With r²SCAN+D3(BJ), we obtain for a neutral In vacancy (site 2 of 4) in In4P3Sb (P1) (32-atom cell, from the pure elements) a defect formation energy of 2.62 eV.
With DFT (PBEsol), we obtain for the (010) surface of Mg2Cd2S3Se (Cm) (6.2 Å film) an ionization potential (IP) of 6.03 eV.
With DFT-LDA, we obtain for Ruddlesden–Popper NaLaTiO<sub>4</sub> (100) (9.4 Å film) an E<sub>vac</sub> − E<sub>CBM</sub> of 2.60 eV.
With HSEsol, we obtain for a neutral H interstitial in ordered ZnS<sub>0.8</sub>Te<sub>0.2</sub> (I-4, No. 82) (30-atom cell) (remark: doubtful) a calculated largest energy gap near the Fermi level of 1.277 eV.
With GW (G₀W₀@PBEsol), we obtain for TlCuS (P4/nmm, No. 129) a calculated band gap E<sub>g</sub> of 0.40 eV.
Calculations on ordered CoNiGe<sub>0.5</sub>Si<sub>1.5</sub> (Fmm2, No. 42) with HSE06 hybrid DFT (remark: doubtful: it includes the strain energy of another functional's geometry) yield an enthalpy of formation of -0.28 eV/atom.
With PET-OMAD-S (machine-learned potential), we obtain for Na<sub>3</sub>LiWO<sub>5</sub> (100) (P-1, No. 2) (10.4 Å film) an E<sub>surf</sub> of 0.91 J/m2.
With HISS, we obtain for Cd<sub>5</sub>HgSeTe<sub>5</sub> (P3m1, No. 156) a calculated largest energy gap near the Fermi level of 1.183 eV and a calculated energy of the lowest unoccupied state relative to the highest occupied state of 1.183 eV.
With PBEsol+DMFT, we obtain for a film, in (001) orientation, of FeF<sub>2</sub> (about 10 Å thick, with Br for the outermost F) a largest lasting magnetic moment of any d shell in the paramagnetic regime of 3.914 μB and a max. d-shell μ<sub>inst</sub> of 3.928 μB.
With HISS, we obtain for an As-on-Si substitution (4-fold site) in Sr<sub>2</sub>Cu<sub>4</sub>ZnSi<sub>3</sub> (C222, No. 21) (1 in 9) a density of states within about 0.4 eV of the Fermi energy of 0.316 states/eV per atom.
Calculations on a Pd-on-Pt substitution in Fe<sub>3</sub>Pt (R-3m, No. 166) (1 in 8) with DFT (PBEsol) yield a density of states within about 0.4 eV of the Fermi energy of 0.784 states/eV per atom, a DOS spin polarization near E<sub>F</sub> of -43.50 %, a total spin magnetic moment of the cell of 68.97 μB and a largest local spin magnetic moment μ<sub>spin</sub> of 2.781 μB.
With DFT (PBEsol), we obtain for ordered Ta<sub>0.5</sub>Nb<sub>0.5</sub>Mo (P4/mmm, No. 123) an enthalpy of formation of -0.16 eV/atom.